Computed values

According to r2SCAN meta-GGA, a Li_Mg center (site 1 of 2) in Mg2ZrFeRh4 in P4/mmm, no. 123 (sublattice concentration 1/8) has a lattice parameter a of 4.375 Å, a cell length c of 6.200 Å, an avg. dopant–NN distance (8 neighbors) of 2.614 Å and a change in cell volume per atom of -0.913 %.
At the r2SCAN meta-GGA level, a Te_Cd center in wurtzite cadmium selenide (sublattice concentration 1/18) shows a lattice parameter a of 4.338 Å, a cell length c of 7.215 Å, an avg. dopant–NN distance (4 neighbors) of 2.966 Å and a change in cell volume per atom of 1.825 %.
According to HSE06 hybrid DFT, Pb4MgTe2SSe2 in I4mm, no. 107 has a lattice parameter a of 4.417 Å, a cell length c of 30.76 Å, a theoretical density of 7.183 g/cc, a ⟨dNN⟩ of 2.849 Å, a mean S NN distance of 2.802 Å and a mean Te NN distance of 2.996 Å.
At the DFT (PBEsol) level, Ca2Ag2CoO2S2 in I4/mmm, no. 139 shows a lattice parameter a of 3.846 Å, a cell length c of 18.31 Å, a theoretical density of 5.529 g/cc, a ⟨dNN⟩ of 2.385 Å and an average bond length from Ag to its 8 closest atoms of 2.708 Å.